Computed values

## MoAl5 (R-3c)
r2SCAN meta-GGA results
near-Fermi-level density of states (DOS, window half-width ≈ 0.4 eV): 0.237 states/eV per atom

## Ta4N5 (I4/m), neutral Ta vacancy, 36-atom cell
r2SCAN meta-GGA results
near-Fermi-level density of states (DOS, window half-width ≈ 0.4 eV): 0.155 states/eV per atom